{"formula": "Zr6C2B", "sg": "P-31m", "xc": "rMS-RPBEl", "enthalpy of formation [eV per atom]": -0.55}
{"formula": "CrNi3Zn2", "sg": "P4/mmm", "xc": "HSE06", "enthalpy of formation [eV per atom]": 0.14}